Crystal	System	Theory	Remark	Bonded Al–F distance [Å]	Shortest Al–O bond [Å]	max. Al-O bond distance [Å]	Substrate–adsorbate bond distance d(Al–Cl) [Å]
non-crystalline Al2O3 carrying 7.2 fluorine atoms per nm² of surface	surface Al atom (bonded to F and 4 O, and to Cl of the adsorbate; 1.9 Å below the adsorbate-free surface's top heavy atom) beside intact adsorbed SiHCl3, adsorption density 0.90 nm⁻²	r2SCAN+rVV10	one small patch, and a learned potential made the glass; the surface is metastable, as it has a lower form; at best metastable, as a reacted form is lower	1.81	1.82	1.98	2.59